Within RPA@r2SCAN, tetragonal Na$_{2}$PH (I4mm) is found to have a formation energy of -0.45 eV/atom.

Within HSE06, tetragonal Ca$_{3}$AlO$_{4}$F (I4/mcm) (remark: doubtful: it includes the strain energy of another functional's geometry) is found to have a formation energy of -3.20 eV/atom.

Within rVV10, trigonal Ge$_{3}$S$_{4}$Te$_{2}$ (P3m1) is found to have a formation energy of -0.17 eV/atom.

rhombohedral Zr$_{2}$PdN (R3m) was studied in BLYP, where its formation energy equals -1.08 eV/atom.

CdZn2Se2Te (P3m1) was studied in HSE06, where its formation energy equals -0.70 eV/atom.

hexagonal La$_{3}$AuAl$_{3}$Si$_{2}$ (P$\bar{6}$2m) was studied in MS1, where its formation energy equals -0.66 eV/atom.

Within GAM, hexagonal Y$_{3}$CuAl$_{3}$Ge$_{2}$ (P$\bar{6}$2m) is found to have a formation energy of -0.45 eV/atom.

Within GGA-PBEsol, LiVO2 (P63/mmc) is found to have a formation energy of -2.49 eV/atom.